Calculated properties

gas-phase ligand exchange Sc(Me-amd)3 + BH3 → ScH(Me-amd)2 + BH2N(C(CH3)(NCH3))(CH3), Me-amd: N,N'-dimethylacetamidinate by PW6B95-D3(BJ)//ωB97X-D3(BJ) (remark: not checked against measurements; a lower saddle may exist) -> transition-state enthalpy at 298 K (relative to the separated reactants, singlet path, step 2 of 2) -0.3 kJ/mol
amorphous HfO2 on amorphous In2O3, O atom (bonded to 2 In at 2.13 to 2.15 Å and 2 Hf at 2.18 to 2.25 Å; 2.3 Å from the defect's centre; 0.3 Å into the amorphous In2O3 from the interface) at an O vacancy (charge +2; 1.3 Å into the amorphous In2O3 from the interface) in a stack by HSE06 ΔSCF (remark: atoms' shifts narrowly missed their lab check; one small model of the interface; includes a wider rearrangement of the stack) -> core-level O 1s binding-energy shift (relative to the same atom without the defect) 0.55 eV
N,H-codoped polar orthorhombic ZrO2 (Pca2_1) with N on 1.56% and H on 1.56% of the anion sites, zero stress, Zr32O62NH supercell, homogeneous switching with the polar and spacer layers exchanging roles by r²SCAN (remark: the same calculation in r2SCAN+rVV10 missed its lab check; real films switch at far lower fields) -> intrinsic coercive field from the path's steepest slope (forward) 10.0 MV/cm, intrinsic coercive field from the path's steepest slope (backward) 7.9 MV/cm
normal Si–Si bond plus one extra F atom near the interface of SiO2 with strain-relaxed Si0.5Ge0.5(001), distance from interface 2 into the Si0.5Ge0.5: 0.7 Å by HSE (remark: one site in one model; a metastable level; the passivant doesn't stay bonded at the defect; this method missed its lab check) -> transition level above valence band of Si0.5Ge0.5 (0/-1) 0.27 eV
vacuum-separated Hf0.5Zr0.5O2 (001) slab containing 6 cation layers and constructed from the monoclinic structure (space group P21/c), Hf and Zr in alternate planes, 2×1 cell, bare, doped with 1 Ti for Hf per 53 Å² cell, dopants in the outermost cation layer at the face with the lower vacuum level before doping by LDA on r2SCAN+rVV10 geometries (remark: the same calculation in r2SCAN+rVV10 missed its lab check; includes a lasting rearrangement of the host) -> segregation energy from the film's middle (negative if favorable) -0.996 eV per Ti
Al(CH3CH(CH2)CH3)2Br adsorbate on the Al-terminated ZrAl3(110) surface (D0₂₃ structure) by optB88-vdW//rev-vdW-DF2 (remark: the same calculation in rev-vdW-DF2 missed its lab check; some starts fell apart, so it may be short-lived) -> adsorption energy (negative if bound) -1.75 eV, formation energy (against Al(s), HBr(g), CH4(g) and H2(g)) 2.02 eV
intermediate complex in the gas-phase protolytic reaction between SiBr(NH2)3 and NH3 forming Si(NH2)4 and HBr, on the singlet surface, old H-N bond retained and new Si-N bond formed, other reacting bonds absent by ωB97X-D3(BJ) -> Si-Br distance (bond that the reaction breaks) 3.54 Å, Si-Br Mayer bond order (bond that the reaction breaks) 0.11, H-N distance (bond that the reaction breaks) 1.09 Å, H-N Mayer bond order (bond that the reaction breaks) 0.77, Si-N distance (bond that the reaction forms) 1.85 Å, Si-N Mayer bond order (bond that the reaction forms) 0.81
bare anatase TiO2(101), O atom (bonded to H and C; donating an H bond to O) of intact adsorbed hexafluoroacetylacetone (enol), coverage 0.86 per nm² by PBEsol ΔSCF on r2SCAN+rVV10 geometries (remark: its lab check passed, but had no case like this; at best metastable, as a reacted form is lower) -> core-level O 1s binding energy (from the vacuum level of the adsorbate-free surface, calibrated to one measured line) 538.26 eV, core-level O 1s binding-energy shift (relative to the substrate's own line) 2.59 eV
In-Ga-O in the amorphous phase (In:Ga at. ratio 1:5), In atom (with a share of the trapped electrons; neighbours O at 2.14, 2.16, 2.29 and 2.41 Å; nearest metal Ga at 2.66 Å; 1.81 Å from the defect) at an O vacancy (charge 0; the missing O was bonded to 1 In and 2 Ga; nearest metals In at 1.8 Å, Ga at 1.8 Å, Ga at 3.0 Å, Ga at 3.1 Å and Ga at 3.5 Å) by r²SCAN (remark: such values missed their lab check, which had only other elements; a learned potential made the glass) -> quadrupole coupling C_Q of ¹¹⁵In -306 MHz, field-gradient asymmetry η 0.34
tetragonal WSi2 (No. 139), yttrium substituting for silicon, chemical-potential range limited by precipitation of the pure elements or by vacancies forming spontaneously, without other compounds as competing phases by r²SCAN (remark: not checked against measurements; may not be converged with the cell's size) -> solution energy (W-rich, Y from bulk Y) 3.11 eV, solution energy (Si-rich, Y from bulk Y) 3.57 eV
adsorbate-free Ru(0001), Br atom (bonded to Si) of intact adsorbed SiBr4, coverage 0.99 × 10¹⁴ cm⁻² by r2SCAN ΔSCF on r2SCAN+rVV10 geometries (remark: not checked against measurements; at best metastable, as a reacted form is lower; a charge-transfer final state, so the main line may lie higher) -> core-level Br 3d5/2 binding-energy shift (relative to Br bonded to Si in gaseous SiBr4, after adding the adsorbate-free surface's work function) -1.49 eV, final-state (screening) part of the Br 3d5/2 shift (relative to Br bonded to Si in gaseous SiBr4, after adding the adsorbate-free surface's work function) -2.59 eV
m-HfO2, carbon substituting for oxygen complexed with titanium substituting for hafnium, charge -1, spin 1/2, on the O site with 4 Hf at a mean 2.20 Å, about C1 symmetry, nucleus: O with 3 Hf at 2.11 to 2.18 Å and 1 Ti at 2.31 Å, 2.55 Å from the atom with the most spin by HSE (remark: this charge is never the stable one) -> net p spin on the atom (in its PAW sphere) 0.049 electrons
In-Ga-O in the amorphous phase (In:Ga at. ratio 2:1), O atom (bonded to 2 In and 1 Ga at 1.81 to 2.28 Å), quenched, defect-free, sample ID 8 by r²SCAN (remark: such values missed their lab check; a learned potential made the glass) -> quadrupole coupling C_Q of ¹⁷O 5.01 MHz, field-gradient asymmetry η 0.52
HfC (Fm-3m), Au migration by the interstitial mechanism by PBEsol on r2SCAN geometries (remark: not checked against measurements) -> migration barrier (in all three dimensions) 3.11 eV, solution energy at the highest saddle (against bulk Au) 11.09 eV, energy of the true interstitial above the lowest form, where it takes a host atom's site 2.37 eV, migration barrier as a true interstitial, never resting on a host atom's site 0.74 eV
cubic MgAl2O4 (No. 227), spinel, shear system (111)[11-2], other stress components relaxed by r²SCAN -> strain normal to the plane (at 1.4% shear strain) 0.0 %, strain normal to the plane (at 3.5% shear strain) 0.0 %, strain normal to the plane (at 7% shear strain) 0.0 %, strain normal to the plane (at 10.5% shear strain) 0.0 %, strain normal to the plane (at 14% shear strain) -0.1 %, strain normal to the plane (at 17.5% shear strain) -0.3 %
gaseous TiCp(OMe)3, name: (cyclopentadienyl)trimethoxotitanium by binary-encounter-Bethe (BEB) theory on G0W0 levels//ωB97X-D3(BJ) (remark: not checked against measurements) -> total electron-impact ionization cross section at 10 eV 0.336 Å², total electron-impact ionization cross section at 12 eV 1.75 Å², total electron-impact ionization cross section at 15 eV 4.49 Å², total electron-impact ionization cross section at 20 eV 10.9 Å², total electron-impact ionization cross section at 30 eV 20.4 Å², total electron-impact ionization cross section at 50 eV 28.5 Å²